Calculated properties

YZn11Ge (C2/m)
functional: r2SCAN meta-GGA
modulus of elasticity in shear: 42.8 GPa
Young modulus: 110 GPa
Poisson's ratio σ: 0.29
ρ_calc: 7.23 g/cc
bulk modulus −V(∂P/∂V): 85.7 GPa
elastic anisotropy (universal index): 0.43

AgScSnSeS2 (Cmcm)
functional: r²SCAN + spin-orbit coupling
spin splitting of the valence band: 0.00 meV
valence-band linear Rashba/Dresselhaus spin-splitting coefficient: 0.00 eV Å
CB spin splitting: 0.00 meV
SOC-induced spin-splitting parameter α (conduction band): 0.00 eV Å

Na2Mn(SO4)2·2H2O (P21/c, #14)
functional: r²SCAN+U
K0: 45 GPa

Al2Au7Mg (I4/mmm, #139)
functional: r2SCAN meta-GGA
ΔEf: -0.3 eV/atom

C15H10ClFO3S (P-1, #2)
functional: r²SCAN+rVV10 shifted to the HSE06 gap
n(589 nm) nearly ⊥ bc: 1.72
real part of the refractive index at 589 nm with the electric field 20° off the b axis: 1.83
n(589 nm) at 8° from c: 2.04

Zn2SrBa2P4 (C2/m, #12)
functional: r²SCAN + spin-orbit coupling
spin splitting of the valence band: 0.00 meV
valence-band linear Rashba/Dresselhaus spin-splitting coefficient: 0.00 eV Å
CB spin splitting: 0.00 meV
SOC-induced spin-splitting parameter α (conduction band): 0.00 eV Å

TiNb3In2C2 (P3m1)
functional: r2SCAN meta-GGA
absorptive part ε2 of the interband dielectric function averaged from 800 to 2500 nm: 32

BiLa2SbTe2 (P-4m2, #115)
functional: r²SCAN+rVV10
K0: 58 GPa

ordered Hf0.125Zr0.75Ti0.125 (Amm2, #38)
functional: r2SCAN meta-GGA
average net Bader charge per Hf atom: -0.69 e
average net Bader charge per Zr atom: 0.06 e
average net Bader charge per Ti atom: 0.32 e

Y2PtZn2 (C2/m)
functional: r2SCAN meta-GGA
N(EF): 0.69 per eV per atom

YMn4Ga8 (I4/mmm)
functional: r2SCAN meta-GGA
average net Bader charge per Y atom: 1.63 e
average net Bader charge per Mn atom: 0.20 e
average net Bader charge per Ga atom: -0.30 e

CaAl2Si2-type BaMg2As2 (P-3m1)
functional: r²SCAN+rVV10
average net Bader charge per Ba atom: 1.33 e
average net Bader charge per Mg atom: 1.58 e
average net Bader charge per As atom: -2.25 e

CdTlNa2F8 (Pmmm, #47)
functional: r2SCAN meta-GGA
distance between the nearest thallium and fluorine atoms: 2.25 Å
distance between the nearest cadmium and fluorine atoms: 2.27 Å
distance between the nearest sodium and fluorine atoms: 2.37 Å

PdCaCl6 (P-31c, #163)
functional: r²SCAN+rVV10
electron occupation of the 4d subshell per palladium atom: 8.2
normalized first moment of the occupied Pd 4d projected density of states about the VBM: -3.31 eV
electron occupation of the 3p subshell per chlorine atom: 5.4
normalized first moment of the occupied Cl 3p projected density of states about the VBM: -1.36 eV

In3AgPt2Y3 (P-62m, #189)
functional: r2SCAN meta-GGA
ε2^inter(3 eV): 14
ε2^inter(5 eV): 6.3

NpAuBaO6 (C2, #5)
functional: r2SCAN meta-GGA
electron density-of-states effective mass: 19 mₑ
effective density of states at the conduction band edge at 300 K: 2.1e+21 per cm³
energy separation to the next conduction band: 0.42 eV
hole eff. mass: 3.6 mₑ
density-of-states mass md* for holes: 5.5 mₑ
hole effective density of states (Nv) at 300 K: 3.3e+20 per cm³